Compound & System & Method & Remark & Initial-state σ(ΔE$_{B}$) of Zn 1s across atoms [eV] & Lowest initial-state Zn 1s core-level shift (CLS) with respect to the mean binding energy [eV] & ΔBE_max(Zn 1s) (initial-state approximation, referenced to the site average) [eV] \\
\hline
InGaZnO$_{4}$ (amorphous, quench rate = 3 K/ps) & 24 Zn atoms, melt-quench model no. 6, without defects & DFT (r2SCAN) & not checked against measurements; a learned potential made the glass & 0.34 & -0.54 & 0.79 \\